First-principles data

Within r²SCAN, MgZn<sub>3</sub>S<sub>4</sub> (P-43m, cubic) is found to have a volume per atom of 20.3 Å^3/atom. Within r²SCAN, Ra<sub>4</sub>CaHf<sub>5</sub>O<sub>15</sub> (R-3m, rhombohedral) is found to have a volume per atom of 14.7 Å^3/atom.